Q: What does r2SCAN give for Mg2NbPt9 intermetallic (P4/mmm, #123)?
A: The shear modulus is 99.3 GPa, the Young's modulus is 260 GPa, the Poisson ratio is 0.31, the density is 17.2 g/cm³, the hydrostatic bulk modulus is 224 GPa and the universal anisotropy index is 0.28.

Q: What does r2SCAN give for WMoCr2 (Fm-3m)?
A: The plasma frequency is 5.78 eV, the rms Fermi velocity is 6.20 ×10⁵ m/s, the resistivity times mean free path is 9.66 ×10⁻¹⁶ Ω m² and the spin polarisation of current is -23 %.

Task: estimate the r2SCAN result for PtZnSi (platinum zinc silicide) (Pnma, #62).
Answer: field gradient Vzz (Zn) 2.09 ×10²¹ V/m², field gradient's asymmetry (Zn) 0.42, quadrupole coupling size (Zn) 6.17 MHz, highest NQR line (Zn) 1.79 MHz, field gradient Vzz (Si) -2.47 ×10²¹ V/m² and field gradient's asymmetry (Si) 0.75

Task: estimate the r2SCAN result for CaNb2F11 (calcium niobium fluoride) (Ibam, #72).
Answer: mean Bader charge (Ca) 1.74 e, mean Bader charge (Nb) 2.99 e and mean Bader charge (F) -0.70 e

Q: What does r2SCAN give for CrCoIr6 intermetallic (P-6m2, #187)?
A: The interband ε2 (0.5 eV) is 91, the interband ε2 (0.75 eV) is 55, the interband ε2 (1 eV) is 44, the interband ε2 (1.25 eV) is 46, the interband ε2 (1.5 eV) is 43 and the interband ε2 (2 eV) is 42.

Q: What does r2SCAN give for CoPt2 intermetallic (Immm, #71)?
A: The permittivity at 633 nm (ε1) is -17 and the permittivity at 633 nm (ε2) is 28.

Task: estimate the r2SCAN result for Cs2CrPu3O12 (cesium chromium plutonium oxide) (R-3m, #166).
Answer: mean electron effective mass 3.60 m_e

Q: What does r2SCAN+U give for Sr(VO)2(AsO4)2 (P2_12_12_1, #19)?
A: The calculated band gap is 1.4 eV.